r2SCAN+SOC gives a vanadium dopant on a Ta site in TaNi₃ [P6₃/mmc, #194] (on 1 of 6 sublattice sites) a substitution energy of 0.6 eV.
GGA-PBEsol predicts that the (101) surface plane of Ti₅Rh₄Pt [P4/mmm, #123] (thickness t = 5.7 Å) has a density of states within about 0.2 eV of the Fermi level of 1.215 states/eV per atom.
TASK gives MgLi₂SiSe₂S₂ [C2, #5] a hole mass (harmonic mean over directions) of 1.472 m_e.
SevenNet-l3i5 (machine-learned potential) gives MnCo₄Pd [P2/m, #10] an energy of formation of 0.1 eV/atom.
r²SCAN predicts that the (010) surface of Sc6ZnSe5 [C2/m] (17.2 Å film) has a density of states within about 0.2 eV of the Fermi level of 0.424 states/eV per atom.
r2SCAN-L predicts that HfNi₇As₂ [I4/mmm, #139] has a density of states within about 0.2 eV of the Fermi level of 0.516 states/eV per atom.
r²SCAN gives a neutral missing vanadium atom in a sheet of HfVS₂Se₂ (36-site supercell) a density of states within about 0.4 eV of the Fermi level of 0.346 states/eV per atom, a spin polarisation near the Fermi level of 42.48 %, a net spin moment of the cell of 2.972 μB and a largest spin moment on one atom of 1.458 μB.
PET-MAD-S 1.6 (machine-learned potential) predicts that the (110) surface plane of Hf₂TaRu [P4/mmm, #123] (thickness t = 4.5 Å) has a surface energy of 2.1 J/m2.
HSE gives a Tl dopant on an Al site in LaGa₆Al [P4/mmm, #123] (on 1 of 4 sublattice sites) (remark: doubtful: it includes the strain energy of another functional's geometry) a substitution energy of 1.1 eV.
GGA-PBEsol gives Zr₈Pd₅Pt₃Sn₂Ge₂Si₄ [Cm, #8] a hole mass (harmonic mean over directions) of 0.545 m_e and an energy of mixing from Zr4Pt4SnGeSi2 and Zr4Pd4SnGeSi2 in the Pm structure of -1.140 meV/atom.
r²SCAN predicts that a neutral O vacancy (next to 1 Ta) in Ba2LaCo2TaO8 [P4/mmm] (28-atom cell) (remark: doubtful: the run may have ended in a false, metastable or unconverged electronic or spin state) has a density of states within about 0.4 eV of the Fermi level of 0.264 states/eV per atom, a spin polarisation near the Fermi level of -60.98 %, a net spin moment of the cell of 9.076 μB and a largest spin moment on one atom of 2.323 μB.
DFT-LDA gives an O dopant on a N site in Zr₄N [Pm-3m, #221] (on 1 of 8 sublattice sites) a density of states within about 0.4 eV of the Fermi level of 0.874 states/eV per atom.